Simulation summary

* monoclinic LiTl<sub>3</sub>O<sub>2</sub> in No. 12: r2SCAN+rVV10 volume 19.4 Å³/atom
* LaFe2PN in Cmcm: r²SCAN nearest neighbours (Fe–N) 1.94 Å, nearest neighbours (Fe–P) 2.37 Å, nearest neighbours (La–N) 2.61 Å
* monoclinic Ba<sub>3</sub>Eu<sub>2</sub>Si<sub>2</sub>N<sub>6</sub> in No. 15: HSE theoretical least direct gap 1.13 eV
* orthorhombic Ta<sub>5</sub>Ru<sub>6</sub>Rh in No. 71: r²SCAN interband ε2 (3 eV) 32, interband ε2 (5 eV) 16
* rhombohedral MnO<sub>2</sub> in No. 166: r2SCAN+U+rVV10 other spins edge below the valence band top 0.17 eV, other spins edge above the conduction band bottom 0.63 eV
* tetragonal BaMgAu<sub>2</sub>Ga in No. 119: r²SCAN bulk modulus 56 GPa
* trigonal La<sub>4</sub>P<sub>2</sub>Br<sub>3</sub> in No. 164: r2SCAN+rVV10 nearest neighbours (La–P) 2.90 Å, nearest neighbours (La–Br) 3.09 Å
* rhombohedral TaNbC<sub>2</sub> in No. 160: r²SCAN nearest neighbours (Ta–C) 2.17 Å, nearest neighbours (Nb–C) 2.23 Å
* Ba3Pd4Sn4 in Immm: r²SCAN mean Bader basin volume (Ba) 27.7 Å³, mean Bader basin volume (Pd) 27.1 Å³, mean Bader basin volume (Sn) 28.0 Å³
* tetragonal HfTiAl<sub>2</sub> in No. 123: r²SCAN states at the Fermi level 0.75 per eV per atom
* rhombohedral Mg<sub>3</sub>Pd<sub>2</sub>Ga<sub>7</sub> in No. 166: r²SCAN mean Bader charge (Mg) 1.57 e, mean Bader charge (Pd) -0.91 e, mean Bader charge (Ga) -0.41 e
* CaY3Pt8 in P3m1: r²SCAN reflectance (450 nm) 53 %, reflectance (550 nm) 52 %, reflectance (633 nm) 55 %, reflectance (650 nm) 56 %